Calculations on Li2CdSiS2Te2 (Fmm2) with SevenNet-0+D3(BJ) (machine-learned potential) yield a bulk modulus of 32 GPa.
Calculations on SnPb3Ge4Si4 (P1) with GGA-PBEsol yield a bulk modulus of 56 GPa.